| crystal | symmetry | case | method | remark | result |
|---|---|---|---|---|---|
| tungsten disilicide | I4/mmm | vacancy-assisted Rh migration, W-substitutional, in a pair with V_W, rich limits at Δμi = 0 or zero vacancy formation energy, whichever is reached first, without other compounds | r2SCAN | this method missed its lab check; may not be converged with the cell's size; an upper bound; diffusion in real samples may be far faster | diffusion activation energy at the equilibrium vacancy concentration under W-rich conditions 9.85 eV; diffusion activation energy at the equilibrium vacancy concentration under Si-rich conditions 8.91 eV |
| Mo2C | Pbcn | Ge migration by the vacancy mechanism, on Mo's site, paired with a vacancy of Mo, axes a < c < b, rich limits set by the pure elements or spontaneous vacancies, ignoring other compounds | RPBE on r2SCAN geometries | the same calculation in r2SCAN missed its lab check; diffusion in real samples may be far faster | diffusion activation energy at the equilibrium vacancy concentration under Mo-rich conditions 4.75 eV; diffusion activation energy at the equilibrium vacancy concentration under C-rich conditions 4.47 eV |
| zirconium disilicide | Cmcm | vacancy-assisted Al migration, on Si's site, paired with a Si vacancy, axes c < a < b, rich limits from the pure elements or spontaneous vacancy formation, competing phases ignored | r2SCAN | this method missed its lab check; diffusion in real samples may be far faster | diffusion activation energy at the equilibrium vacancy concentration under Zr-rich conditions 1.43 eV; diffusion activation energy at the equilibrium vacancy concentration under Si-rich conditions 2.22 eV |
| molybdenum disilicide | I4/mmm | vacancy-assisted Rh migration, Mo-substitutional, in a pair with V_Mo, rich limits at Δμi = 0 or zero vacancy formation energy, whichever is reached first, without other compounds | RPBE on r2SCAN geometries | the same calculation in r2SCAN missed its lab check; may not be converged with the cell's size; an upper bound; diffusion in real samples may be far faster | diffusion activation energy at the equilibrium vacancy concentration under Mo-rich conditions 9.00 eV; diffusion activation energy at the equilibrium vacancy concentration under Si-rich conditions 7.62 eV |
| TiAl3 | I4/mmm | Bi migration by the vacancy mechanism, on Al's site, paired with a vacancy of Al, rich limits set by the pure elements or spontaneous vacancies, ignoring other compounds | optB86b-vdW on r2SCAN geometries | the same calculation in r2SCAN missed its lab check; an upper bound; diffusion in real samples may be far faster | diffusion activation energy at the equilibrium vacancy concentration under Ti-rich conditions 2.31 eV; diffusion activation energy at the equilibrium vacancy concentration under Al-rich conditions 2.85 eV |
| titanium diboride | P6/mmm | vacancy-assisted Cr migration, Ti-substitutional, in a pair with V_Ti, rich limits at Δμi = 0 or zero vacancy formation energy, whichever is reached first, without other compounds | RPBE on r2SCAN geometries | the same calculation in r2SCAN missed its lab check; may not be converged with the cell's size; diffusion in real samples may be far faster | diffusion activation energy at the equilibrium vacancy concentration under Ti-rich conditions 9.99 eV; diffusion activation energy at the equilibrium vacancy concentration under B-rich conditions 6.89 eV |
| rhodium silicide | Pnma | vacancy-assisted K migration, substitutional on the Si site, paired with a Si vacancy, b < a < c setting, chemical potentials limited by the elemental phases or spontaneous vacancy formation, competing compounds neglected | PBEsol on r2SCAN geometries | the same calculation in r2SCAN missed its lab check; diffusion in real samples may be far faster | diffusion activation energy at the equilibrium vacancy concentration under Rh-rich conditions 2.24 eV; diffusion activation energy at the equilibrium vacancy concentration under Si-rich conditions 4.01 eV |
| MoC | P-6m2 | In migration by the vacancy mechanism, on Mo's site, paired with a vacancy of Mo, rich limits set by the pure elements or spontaneous vacancies, ignoring other compounds | PBEsol on r2SCAN geometries | the same calculation in r2SCAN missed its lab check; diffusion in real samples may be far faster | diffusion activation energy at the equilibrium vacancy concentration under Mo-rich conditions 9.19 eV; diffusion activation energy at the equilibrium vacancy concentration under C-rich conditions 8.74 eV |